First-principles data

DFT (r2SCAN) run on cubic Fe4VSc (F-43m, no. 216) finished: relative change in magnetic moment per unit volumetric strain, (dM/M)/(dV/V) = 0.94, B = 128 GPa